First-principles data

CdZn4S3Te2 (Imm2), (010) surface, 8.1 Å film / HSE06 / calculated lowest direct band-gap energy E_dir 1.827 eV
tetragonal AcZnPO (P4/nmm, #129), (100) slab, film 14.3 angstroms in thickness / HSE06 / calculated lowest direct band-gap energy E_dir 1.710 eV
monoclinic InAl4As3Sb2 (Cm, #8) / BLYP+D3 / calculated lowest direct band-gap energy E_dir 1.059 eV
trigonal In2Al2N3P (P3m1, #156), (11-20) slab, film 5.1 angstroms in thickness / PBEsol / calculated lowest direct band-gap energy E_dir 0.843 eV
rhombohedral Na4AgCl5 (R-3m, #166), (11-20) slab, film 7.9 angstroms in thickness / HSE12 / calculated lowest direct band-gap energy E_dir 4.789 eV
orthorhombic Cs2PdS2 (Cmc21, #36) / HSE03 / calculated lowest direct band-gap energy E_dir 2.295 eV
pyrite-type RuSe2, (001) slab, film 12.0 angstroms in thickness / HSE06@PBE / calculated lowest direct band-gap energy E_dir 1.393 eV
KLaSSe (R3m), (11-20) surface, 4.3 Å film / HSE06 / calculated lowest direct band-gap energy E_dir 3.670 eV